CuLaOS (space group P4/nmm), same cell size and shape as LaCuOSe by LDA → electron band mass 0.30 mₑ
ZnAl2O4 spinel (space group Fd-3m), +3% shear strain between [001] and [110] by GLLB-SC → electron band mass 0.40 mₑ
HfAg2SO6 (space group Fm-3m), pressurized to 2.5 GPa by r²SCAN → electron band mass 0.33 mₑ
ZrAu3NaTe4 (space group P-42m) by PBEsol → electron band mass 0.26 mₑ